Simulation summary

* δ′-NbN (No. 194): DFT (PBE) a 2.982 angstrom, c-axis lattice parameter 5.564 angstrom, density 8.286 g/cm^3, average nearest-neighbor distance ⟨dNN⟩ 2.213 angstrom, d_min(N–first shell) 2.213 angstrom, longest N–neighbour distance in the first coordination sphere 2.213 angstrom; vs experiment: a = 2.968, c = 5.548 Å (hexagonal); NbN (NaCl type, Fm-3m): density = 8.371 g/cm³ (298 K, theoretical, from lattice constants)